Simulation summary

| Compound | Space group | Theory | Average distance from Ti to its 14 nearest neighbors [Å] | Average distance from Zr to its 14 nearest neighbors [Å] |
|---|---|---|---|---|
| monoclinic Zr₃TiCo₄Ge₄ | Cm | DFT-r2SCAN | 2.858 | 2.929 |